| Crystal | Space group | Functional | Result |
|---|---|---|---|
| tetragonal Rb2KMg2F7 | I4/mmm | r2SCAN | ΔE(VB1–VB2) 0.00 eV |
| cubic BaSrMgWO6 | F-43m | r²SCAN shifted to the HSE06 gap | energy at which direct absorption first reaches 10 per micrometre 4.97 eV; direct absorption coefficient at 589 nm 0.00 per μm; photovoltaic efficiency limit of a 0.5 μm film from direct optical transitions 0.0 % |
| triclinic AgHBr3 | P-1 | HSE06 | calculated minimum vertical gap between the valence and conduction bands 2.35 eV; calculated energy gap including spin-orbit interaction 2.29 eV |
| TaNb2Ru | F-43m | r2SCAN | electronic DOS at the Fermi energy 0.59 per eV per atom |
| triclinic InSnS2 | P-1 | HSE06 | calculated minimum vertical gap between the valence and conduction bands 1.08 eV; calculated energy gap including spin-orbit interaction 0.84 eV; calculated minimum direct band gap with spin-orbit coupling 1.06 eV |
| orthorhombic lead cyanamide | Pnma | r²SCAN+rVV10 | 6s orbital population per Pb atom (occupied states) 1.8; occupied Pb 6s band centre relative to the VBM -6.30 eV; 6p orbital population per Pb atom (occupied states) 1.1; occupied Pb 6p band centre relative to the VBM -3.97 eV; 2p orbital population per C atom (occupied states) 1.9; occupied C 2p band centre relative to the VBM -4.98 eV |
| monoclinic Sr2RhSnO6 | P21/c | r2SCAN | EFG tensor eigenvalue V_zz for Sr 4.77 ×10²¹ V/m²; (V_xx − V_yy)/V_zz at the Sr site 0.88; magnitude of e²qQ/h at the Sr site 35.1 MHz; highest-frequency Sr NQR line 5.47 MHz; EFG tensor eigenvalue V_zz for Rh -15.5 ×10²¹ V/m²; (V_xx − V_yy)/V_zz at the Rh site 0.48 |
| monoclinic In3Sn2Bi | P21/m | r2SCAN | calculated E_gap 0.00 eV |